yttrium nickel titanium oxide (Y2NiTiO6) (P2_1/c) by r2SCAN+U -> frequency of the highest phonon mode 701 1/cm, mean phonon frequency 346 1/cm, θD (from mean phonon frequency) 664 K, largest gap in the phonon spectrum 37 1/cm, zero-point vibrational energy 64.4 meV/atom, mass-specific isochoric heat capacity at 298 K 0.511 J/g·K
Ba2PCl (R-3m) by r2SCAN+rVV10 -> frequency of the highest phonon mode 263 1/cm, frequency of the highest longitudinal optical (LO) mode at the Γ point 263 1/cm, mean phonon frequency 119 1/cm, θD (from mean phonon frequency) 228 K, largest gap in the phonon spectrum 0 1/cm, zero-point vibrational energy 22.2 meV/atom
calcium germanide (CaGe) (Cmcm) by DFT-r2SCAN -> frequency of the highest phonon mode 226 1/cm, mean phonon frequency 153 1/cm, θD (from mean phonon frequency) 293 K, largest gap in the phonon spectrum 6 1/cm, zero-point vibrational energy 28.5 meV/atom, mass-specific isochoric heat capacity at 298 K 0.422 J/g·K
RbAuBr3 (C2/m) by r2SCAN+rVV10 -> frequency of the highest phonon mode 243 1/cm, frequency of the highest longitudinal optical (LO) mode at the Γ point 243 1/cm, mean phonon frequency 89 1/cm, θD (from mean phonon frequency) 171 K, largest gap in the phonon spectrum 33 1/cm, zero-point vibrational energy 16.6 meV/atom
zirconium tin oxide (Zr3SnO8) (P-43m) by DFT-r2SCAN -> frequency of the highest phonon mode 739 1/cm, frequency of the highest longitudinal optical (LO) mode at the Γ point 728 1/cm, mean phonon frequency 371 1/cm, θD (from mean phonon frequency) 712 K, largest gap in the phonon spectrum 31 1/cm, zero-point vibrational energy 69.0 meV/atom
barium tin fluoride (BaSnF6) (R-3) by DFT-r2SCAN -> frequency of the highest phonon mode 602 1/cm, frequency of the highest longitudinal optical (LO) mode at the Γ point 602 1/cm, mean phonon frequency 257 1/cm, θD (from mean phonon frequency) 493 K, largest gap in the phonon spectrum 141 1/cm, zero-point vibrational energy 47.8 meV/atom
strontium copper chloride (Sr2CuCl6) (P2_1/c) by r2SCAN+rVV10 -> frequency of the highest phonon mode 310 1/cm, frequency of the highest longitudinal optical (LO) mode at the Γ point 309 1/cm, mean phonon frequency 151 1/cm, θD (from mean phonon frequency) 290 K, largest gap in the phonon spectrum 37 1/cm, zero-point vibrational energy 28.1 meV/atom
sodium lead iodide (Na2PbI4) (Cmmm) by r2SCAN+rVV10 -> frequency of the highest phonon mode 164 1/cm, frequency of the highest longitudinal optical (LO) mode at the Γ point 164 1/cm, mean phonon frequency 83 1/cm, θD (from mean phonon frequency) 159 K, largest gap in the phonon spectrum 15 1/cm, zero-point vibrational energy 15.4 meV/atom
LiNbO3-type TiMnO3 by r2SCAN+U -> frequency of the highest phonon mode 773 1/cm, mean phonon frequency 352 1/cm, θD (from mean phonon frequency) 675 K, largest gap in the phonon spectrum 94 1/cm, zero-point vibrational energy 65.4 meV/atom, mass-specific isochoric heat capacity at 298 K 0.642 J/g·K
cesium iron oxide (Cs2FeO4) (Pnma) by r2SCAN+U -> frequency of the highest phonon mode 888 1/cm, frequency of the highest longitudinal optical (LO) mode at the Γ point 888 1/cm, mean phonon frequency 288 1/cm, θD (from mean phonon frequency) 552 K, largest gap in the phonon spectrum 478 1/cm, zero-point vibrational energy 53.6 meV/atom
β-VO5P (Pnma) by DFT-r2SCAN -> frequency of the highest phonon mode 1199 1/cm, frequency of the highest longitudinal optical (LO) mode at the Γ point 1199 1/cm, mean phonon frequency 505 1/cm, θD (from mean phonon frequency) 969 K, largest gap in the phonon spectrum 242 1/cm, zero-point vibrational energy 93.9 meV/atom
G-La2Si2O7 by DFT-r2SCAN -> frequency of the highest phonon mode 1123 1/cm, frequency of the highest longitudinal optical (LO) mode at the Γ point 1123 1/cm, mean phonon frequency 428 1/cm, θD (from mean phonon frequency) 820 K, largest gap in the phonon spectrum 152 1/cm, zero-point vibrational energy 79.5 meV/atom
lanthanum vanadium oxide (La3VO6) (Cmc2_1) by r2SCAN+U -> frequency of the highest phonon mode 645 1/cm, frequency of the highest longitudinal optical (LO) mode at the Γ point 641 1/cm, mean phonon frequency 280 1/cm, θD (from mean phonon frequency) 536 K, largest gap in the phonon spectrum 17 1/cm, zero-point vibrational energy 52.0 meV/atom
Ni(BF4)2 (C2/c) by r2SCAN+U+rVV10 -> frequency of the highest phonon mode 1331 1/cm, frequency of the highest longitudinal optical (LO) mode at the Γ point 1331 1/cm, mean phonon frequency 456 1/cm, θD (from mean phonon frequency) 875 K, largest gap in the phonon spectrum 159 1/cm, zero-point vibrational energy 84.8 meV/atom
strontium gold scandium sulfide (SrAuScS3) (P2_1/m) by DFT-r2SCAN (remark: may be too low, without LO-TO splitting) -> frequency of the highest phonon mode 350 1/cm
Tl2GeO3 (Cmc2_1) by r2SCAN+rVV10 -> frequency of the highest phonon mode 856 1/cm, frequency of the highest longitudinal optical (LO) mode at the Γ point 856 1/cm, mean phonon frequency 270 1/cm, θD (from mean phonon frequency) 518 K, largest gap in the phonon spectrum 168 1/cm, zero-point vibrational energy 50.2 meV/atom